Simulation summary

Crystal & Space group & Theory & Cell parameter a [angstrom] & b [angstrom] & Lattice constant c [angstrom] & Mass density [g/cm³] & Mean nearest-neighbor separation [angstrom] & Angle between the a and c axes of the conventional cell [°] \\
\hline
N2 Ti1 Zr1 & C2/m & PBEsol & 5.384 & 9.346 & 5.371 & 6.524 & 2.147 & 109.2 \\